Simulation summary

aqueous [CeF2(H2O)6]²⁺ (dodecahedral, singlet) was studied in B3LYP-D4/C-PCM with no outer waters, where its bond length from Ce to F equals 2.074 Å, its shortest bond length from Ce to water equals 2.488 Å and its longest bond length from Ce to water equals 2.538 Å.